Calculated properties

Task: estimate the r2SCAN result for Pt diffusion via vacancies in AlOs (space group Pm-3m, no. 221) (on Os's site, paired with a vacancy of Os) (remark: this method missed its lab check; an upper bound).
Answer: Ea for diffusion at constant cv 2.90 eV

Task: estimate the LAK ΔSCF on r2SCAN geometries result for an In atom (with a share of the trapped electrons; neighbours O at 2.15, 2.17 and 2.23 Å; nearest metal In at 2.86 Å; 3.82 Å from the defect) at interstitial H (charge -1; as a hydroxyl; nearest metals Ga at 2.5 Å, Ga at 2.6 Å, Ga at 2.8 Å, Ga at 3.0 Å and Ga at 3.2 Å) in non-crystalline In-Ga oxide of metal composition In:Ga = 1:5 (remark: not checked against measurements; a learned potential made the glass; metals trap two of the electrons, and in HSE06 such forms are almost never as stable as charge +1; includes a lasting rearrangement of the glass; without the cell's charged background, about 0.2 eV higher per unit of positive charge).
Answer: ΔBE(In 3d) relative to the In mean in the defect-free film -0.58 eV

Task: estimate the rev-vdW-DF2 result for the band of the bend of OH bonded to Ga and Si (the lower in wavenumber of 2 such; one mode per cell) at the reacting site after the step O-SiH2(NHtBu)* + H2O → O-SiH2(OH)* + tBuNH2 (earlier: SiH2(NHtBu)2 binds at O-H and loses NHtBu as tBuNH2) on a-InGaZnO4 with 6.9 surface OH sites per nm² (1.2 nm² cell) (remark: not checked against measurements; one small patch, and a learned potential made the glass; the product may have lower forms; less sure, as it couples to atoms that were held).
Answer: IIR per cell (E ⊥ surface) 0.9 km/mol

Task: estimate the harmonic transition-state theory on RPBE//rev-vdW-DF2 result for the reaction SiHCl3* → SiHCl2* + Cl* on Si-terminated C54-TiSi2(111) precovered with 3.9 (Cp) per nm² (1.82 nm² cell) (remark: the layer has a lower arrangement that the search missed; the reactant is unbound in this method, so this means little).
Answer: log10(kf/s⁻¹) at 200 °C -21.3, log10(kf/s⁻¹) at 300 °C -15.5 and log10(kf/s⁻¹) at 400 °C -11.5

Q: What does rev-vdW-DF2 give for the surface step MoF5* + SiI3* → MoF4* + SiFI3* at Si-terminated MoSi2(10-11) in its hexagonal phase (remark: this method puts whole depositions too far uphill; the surface itself rearranges; an adsorbate has partly split)?
A: The ΔrE for separately adsorbed species is 0.39 eV.

Q: What does LAK + Landauer transport give for W at the Σ9 (221)[1-10] symmetric tilt grain boundary in fcc Rh (substituting for Rh, 2.31 solute atoms per nm²) (remark: the same calculation in r2SCAN missed its lab check on pure metals' clean boundaries; may not be converged)?
A: The ΔγGB (specific resistance change from the clean GB) is 0.109 fΩ m², the ASR (area-specific resistance) is 0.505 fΩ m², the average reflection probability R is 53.5 % and the G/A (Landauer) is 1.058 ×10¹⁵ S/m².

Task: estimate the r2SCAN-D4//ωB97X-D3(BJ) result for the gas-phase dissociative electron attachment e⁻ + Hf(NMe2)3(O2CH) → Hf(NMe2)2(O2CH)⁻ + NMe2 (remark: not checked against measurements).
Answer: reaction threshold energy from thermochemistry at 0 K 3.68 eV

Q: What does r2SCAN give for an arsenic dangling bond with three Ga neighbours plus an added H atom, near the interface of a HfO2 on GaAs(110) stack (1.1 Å into the GaAs from interface 2, the lower (110) face of GaAs against HfO2) (remark: one site in one model; one charge is only metastable; a lower structure may be missing; a nearby site is lower; a lower state of another sort isn't counted; includes a wider rearrangement of the stack; its depth differs with its charge; the same calculation in HSE06 missed its lab check)?
A: The Fermi level position above the GaAs VBM where the stable charge state changes between 0 and -2 is 1.14 eV.

Task: estimate the r2SCAN ΔSCF on r2SCAN+rVV10 geometries result for a surface Ni atom (bonded to 5 Si, and to B of the adsorbate; 0.1 Å below the adsorbate-free surface's top heavy atom) beside intact adsorbed BH3 on bare (010) surface of NiSi (space group Pnma, b < a and b < c) (coverage 0.89 per nm²) (remark: its lab check passed, but had no case like this; the thin slab distorts; the surface is metastable, as it has a lower form).
Answer: ΔEB(Ni 2p3/2) relative to the substrate line -0.62 eV, initial-state Ni 2p3/2 chemical shift referenced to the substrate signal -0.59 eV and Ni 2p3/2 XPS shift due to final-state effects, measured from the substrate's own peak -0.03 eV

Task: estimate the HSE06 result for a near-interface Ge dangling bond with two Si and one Ge back-bonds at SiO2 on strain-relaxed Si0.25Ge0.75(001) (0.9 Å into the Si0.25Ge0.75 from interface 1, total charge 0, reaction: Ge• + HF → Ge-F + H) (remark: one path at one site in one model; the released atom ends up bonded, not free; an end point may not be fully relaxed; the products have a lower arrangement; not checked against measurements).
Answer: energy of the transition state relative to the final state 0.93 eV and reaction energy (negative = exothermic) 0.40 eV

Task: estimate the rev-vdW-DF2 result for the band of the bend of OH bonded to two Hf (the highest in wavenumber of 5 such; one mode per cell) at the reacting site after the step O-H* + (O)2HfCl2* → (O)3HfCl* + HCl (earlier: HfCl4 binds at O-H and loses Cl as HCl, then the grafted group loses Cl as HCl to another O-H; one surface proton had also moved) on hydroxylated m-HfO2(001) with 7.6 bridging OH/nm² (1.1 nm² cell) (remark: not checked against measurements; the product may have lower forms).
Answer: IIR per cell (E ⊥ surface) 0.0 km/mol

Q: What does rev-vdW-DF2 give for a bilayer of SnSSe (S-Sn-Se from the bottom) on ZrS2 in AbC BaC stacking (sites lettered from the bottom, anions in capitals, strained to a common lattice) (remark: not checked against measurements)?
A: The VBM energy with the top-side vacuum level set to zero is -6.014 eV and the EC − E_vac,top is -5.299 eV.

Q: What does LAK on r2SCAN geometries give for an O atom (bonded to 3 In at 2.06 to 2.15 Å) in non-crystalline In-Ga oxide of metal composition In:Ga = 1:2 (defect-free, quenched sample 5) (remark: such values missed their lab check; a learned potential made the glass)?
A: The ¹⁷O quadrupolar coupling constant C_Q is 2.86 MHz.

Task: estimate the HSE06 result for the F–F complex (F(O)–F(O)) in alpha-aluminum oxide (space group R-3c, no. 167) (charge +1, spin 1/2, about C2 symmetry, nucleus: Al with 4 O at 1.80 to 1.99 Å, with the most spin, mean of 2 alike) (remark: this charge is never the stable one; the isotropic part lacks core polarization).
Answer: smallest-magnitude principal value of the ²⁷Al hyperfine tensor 585 MHz, intermediate-magnitude principal value of the ²⁷Al hyperfine tensor 586 MHz and principal ²⁷Al hyperfine coupling of largest magnitude 659 MHz

Task: estimate the r2SCAN result for the Nb–O complex (Nb(W)–O(Se)) in 2H-tungsten diselenide (2H polytype, at the measured lattice, charge -1, atom: Nb with 1 O at 2.11 Å and 5 Se at 2.56 to 2.58 Å, part of the defect).
Answer: net Bader charge on Nb in the ground state 1.57 e

Q: What does optB88-vdW on rev-vdW-DF2 geometries give for an ordered monolayer of the thiol C12H10S (R-SH → RS* + ½ H2, R = biphenyl-4-yl) on bare Ni(111) (remark: not checked against measurements; a small difference, which magnifies errors)?
A: The grafting energy per additional molecule between grafting densities of 3.21 and 3.85 nm⁻² (negative = favourable) is -2.2 eV and the grafting energy per additional molecule between grafting densities of 3.85 and 4.81 nm⁻² (negative = favourable) is -2.2 eV.

Q: What does transition-state theory on r2SCAN+rVV10 give for a single Ag atom adsorbed on Mo(211) (remark: this method missed its lab check on barriers; the slab's magnetism may be an artefact)?
A: The hopping rate per path in the easiest direction at 25 °C is 2.3e+08 s⁻¹, the hopping rate per path in the easiest direction at 100 °C is 1.3e+09 s⁻¹, the hopping rate per path in the easiest direction at 250 °C is 8.9e+09 s⁻¹ and the hopping rate per path in the easiest direction at 400 °C is 2.6e+10 s⁻¹.

Task: estimate the HSE06 result for a V_O–H complex near the interface of Al2O3 with As-terminated GaAs(001) (1.8 Å into the amorphous Al2O3 from interface 1, the upper As-terminated (001) face of GaAs against Al2O3) (remark: one site in one model; a metastable level; the glass itself may hold the carrier; its depth differs with its charge; this method missed its lab check).
Answer: Fermi level position above the GaAs VBM where the stable charge state changes between +1 and 0 0.98 eV

Task: estimate the rev-vdW-DF2//r2SCAN+rVV10 result for a neutral N atom on Si's site in strained Si(001)-2x1:H (−1.5% in-plane, negative for compression) (2.29 nm² cell) (remark: r2SCAN+rVV10 missed its lab check; includes a rearrangement of the surface; the dopant has lost some of that site's bonds).
Answer: E_seg, 9th → 2nd layer (negative if favorable) -0.69 eV

Task: estimate the RPBE//rev-vdW-DF2 result for the reaction HfCp2* + H* → Hf(Cp)* + CpH* on Hf/N-terminated HfN(100) (remark: this method puts whole depositions too far uphill).
Answer: ΔrE for separately adsorbed species 0.50 eV

Task: estimate the r2SCAN ΔSCF on r2SCAN+rVV10 geometries result for a Si atom (bonded to 2 H and 2 N, and to O of the surface) of intact adsorbed SiH2(NHtBu)2 on hydroxylated monoclinic ZrO2(-111) surface (4.5 bridging OH/nm²) (coverage 0.75 per nm²) (remark: not checked against measurements; a bond of the surface opens).
Answer: core-level Si 2p3/2 binding-energy shift (relative to Si bonded to 2 H and 2 N in gaseous SiH2(NHtBu)2) -0.38 eV, initial-state part of the Si 2p3/2 shift (relative to Si bonded to 2 H and 2 N in gaseous SiH2(NHtBu)2) 1.16 eV and final-state (screening) part of the Si 2p3/2 shift (relative to Si bonded to 2 H and 2 N in gaseous SiH2(NHtBu)2) -1.54 eV

Q: What does HISS give for O interstitial near the amorphous HfO2/amorphous SiO2 interface (5.3 Å into the amorphous HfO2 from interface 1, bonded to 2 O at charge +2, bonded to 3 Hf at charge -2) (remark: one site in one model; a metastable level in HSE06; the defect moves or rebonds away from this site; the same calculation in HSE06 missed its lab check)?
A: The Et − Ev (-1/-2), a-HfO2 is 1.71 eV.

Q: What does r2SCAN give for an O atom (bonded to 4 Zn; 3.67 Å from the defect) at an O vacancy holding one H (charge +1; as H on metal; the missing O was bonded to 1 In and 3 Zn; nearest metals In at 2.0 Å, Zn at 2.1 Å, Zn at 2.3 Å, Zn at 3.1 Å and Zn at 3.2 Å) in non-crystalline In-Zn oxide of metal composition In:Zn = 1:5 (remark: not checked against measurements; a learned potential made the glass; without the cell's charged background, about 0.2 eV higher per unit of positive charge; with the core hole its sign may differ)?
A: The initial-state O 1s core-level binding energy shift relative to the O average in the defect-free film is -0.29 eV and the initial-state O 1s core-level binding energy shift relative to the same atom in the defect-free structure is 0.04 eV.

Q: What does r2SCAN give for an extra Al atom in borosilicate glass with four B to 15 Si (charge +1, mean over cells) (remark: the glass is a bond-switching model)?
A: The Bader atomic charge of Al at the TS of the hop is 1.85 e and the saddle-point strain energy of the amorphous network during migration is 5.26 eV.

Q: What does HSE06 give for Bi on Al's site in InAlP2 (space group P-4m2)?
A: The ZPL (e⁻ capture at q = +1) is 1.35 eV, the lattice relaxation energy for electron capture by the +1 charge state is 0.19 eV, the mean phonon energy of the q → q − 1 electron-capture transition with q = +1 is 39 meV, the Huang–Rhys factor (lower bound) for electron capture in the +1 charge state is 4.8, the classical barrier height Eb for radiationless electron capture at defect charge +1 is 1.81 eV and the free-to-bound emission peak (radiative electron capture, initial q = +1) is 1.17 eV.

Q: What does PBEsol give for the band of the bend of SiH bonded to three Si (4 modes per cell) at the reacting site after the step PH3(g) → PH2* + H* (at two bonded surface atoms (bare Ge and bare Ge)) on otherwise hydrogen-covered silicon (110) face (1.3 nm² cell) (remark: not checked against measurements; the product may have lower forms; rough, from few k-points)?
A: The IR intensity per cell summed over both in-plane directions is 1200 km/mol.

Task: estimate the r2SCAN result for rhodium interstitial in amorphous Zn2SiO4 (charge +2, Fermi level at mid-gap, mean over cells' lowest sites) (remark: not checked against measurements; a learned potential made the glass).
Answer: dissolution energy relative to bulk Rh 2.05 eV and solution energy relative to a free rhodium atom -3.36 eV

Task: estimate the ωB97M-V/SMD//B3LYP-D4 result for transition state 1 in the aqueous-phase In–N scission of the InN model cluster In(NH2)2(NH3)-NHIn(NH2)2(NH3) by HCl (3 further explicit waters, etchant at 1 mol/L, its parts already together, a path on which the metal first binds the new group; at this point: In-Cl forms).
Answer: bond order (Wiberg) of the In–N linkage to the departing fragment 0.45, IAO-derived charge of the indium center 1.41 e, IAO atomic charge on the departing N atom -1.01 e and Wiberg bond order of the In–Cl bond being formed 0.21

Task: estimate the optB88-vdW on rev-vdW-DF2 geometries result for an ordered monolayer of the sulfonic acid C12H26O3S (R-SO3H → RSO3* + H*, R = dodecyl, H* on a surface anion) on bare Ga2O3(010) in its β phase (1.46 molecules per nm², 1 per cell) (remark: this kind of calculation missed its lab check; such changes were mostly too negative).
Answer: coating-induced work function change Δφ from the vacuum level shift under flat-band conditions -0.66 eV

Task: estimate the r2SCAN with HSE06 band edges result for Co on the Ge site (Co(Ge)) in α-quartz germania (space group P3121, no. 152) (in the growth that favours it most, with chemical potentials relative to the elements of -1.77 eV for Co and -3.08 eV for Ge) (remark: not checked against measurements).
Answer: energy of formation for net charge +1 with the electron chemical potential at the VBM 0.80 eV, energy of formation for net charge 0 with the electron chemical potential at the VBM 2.00 eV, energy of formation for net charge -1 with the electron chemical potential at the VBM 5.37 eV, energy of formation for net charge -2 with the electron chemical potential at the VBM 10.72 eV and defect formation energy E^f for a mid-gap Fermi level 2.00 eV

Task: estimate the RPBE molecular dynamics result for one impact of a neutral 5 eV Cl atom on single-layer WS2 nanosheet (incident along the normal, on a line that passes 0.49 Å from S at the top and 1.42 Å from W 1.6 Å below the top, slab at 0 K) (remark: not checked against measurements; one trajectory, not a mean).
Answer: Cl kinetic energy after reflection 1.33 eV and fraction of incident energy retained by the reflected Cl 26.7 %

Task: estimate the r2SCAN molecular dynamics result for the recoil ejection of F from the surface of α-cristobalite SiO2(101) (4.9 single Si–OH per nm²) modified with HF at 0.6 nm⁻² (kick along the outward normal to the F atom, which has 1 F-Si bond to the surface and lies 1.62 Å below the highest atom, 1.63 nm² cell at 0 K, one trajectory after a recoil of 8.628 eV).
Answer: F rise (t = 63.34 fs) 3.52 Å, F rise (t = 76.84 fs) 4.01 Å, F rise (t = 91.84 fs) 4.52 Å, F rise (t = 106.84 fs) 5.01 Å and F rise (t = 123.34 fs) 5.53 Å